DFT results

[rev-vdW-DF2] WMoSe2Te2 (C2/m): hole mass (harmonic mean over directions) = 1.206 m_e
[HSE] In3BP4 (Pmm2): volume = 21.5 Å³/atom
[GGA-PBEsol] Y3PS2 (P-3m1), (11-20) surface, 5.8 Å film: density of states within about 0.2 eV of the Fermi level = 0.353 states/eV per atom
[r²SCAN] Y6PAs5 (C2/m), neutral As vacancy (site 2 of 3), 36-atom cell: density of states within about 0.4 eV of the Fermi level = 0.179 states/eV per atom